First-principles data

Within r2SCAN+rVV10, averaged at 300 K, BiNbO₄ [Pnna, #52] is found to have a mean hole mass of 3.56 mₑ.
Within DFT (r2SCAN), a Fe₃Co₄Ge₂(01-12) slab [P-3m1, #164] is found to have a work function of 4.35 eV.
Within DFT (r2SCAN), the (110) surface of Ni2MnGa [Fm-3m] is found to have a surface energy of 1.65 J/m2.
Within the study of doping limits (r2SCAN+rVV10, against HSE06's band edges), SbAsSe₃ [Pnma, #62] is found to have a n-type doping limit below the conduction-band bottom of 0.20 eV and a p-type doping limit above the valence-band top of 0.00 eV.
Within r2SCAN+U, scheelite-type BaMoO4 [I41/a] is found to have a swelling on filling with Li of 2.6 %, a mean voltage on filling with Li of 1.27 V, an energy above rivals once filled with Li of 83 meV per atom, a Li atoms taken up per formula unit of 1 and a mean binding energy of Li in the voids of 1.27 eV.
Within DFT (r2SCAN), Pd₂AgAl [P4/mmm, #123] is found to have a magnetic moment of 0.00 μB/atom.
Within DFT (r2SCAN), a Ti₃CSb(150) slab [Cmcm, #63] is found to have a work function of 3.85 eV.
Within DFT (r2SCAN), La36W5O66(SO6) [P-1] is found to have a density of 6.50 g/cm³, an energy above competing phases of 44 meV/atom and a cohesive energy of 6.84 eV/atom.